Calculated properties

compound & case & method & remark & result \\
\hline
amorphous ternary oxide containing gallium and zinc in a mole ratio of 5 to 1 & O atom (of a hydroxyl; neighbours Ga at 1.89 Å (which has 4 O), Ga at 1.94 Å (4 O); H at 0.968 Å; 0.97 Å from the defect) at interstitial H (charge +1; as a hydroxyl; nearest metals Ga at 2.5 Å, Ga at 2.6 Å, Ga at 3.1 Å, Ga at 3.4 Å and Ga at 3.5 Å) & r2SCAN ΔSCF & a learned potential made the glass; without the cell's charged background, about 0.2 eV higher per unit of positive charge & core-level O 1s binding-energy shift (relative to its element's mean in the defect-free film) 2.41 eV \\
Bi_5 cluster on the clean ZrN(100) surface & lowest in energy among the flat-lying isomers & r2SCAN+rVV10 & the flat form isn't level & shortest Bi-Bi distance within the cluster 3.00 Å; shortest distance to a surface N atom 2.32 Å; net Bader charge on the cluster -1.86 e; net Hirshfeld spin moment on the cluster 0.0 μB; adhesion energy against the free cluster frozen in this shape (positive if bound) 8.21 eV \\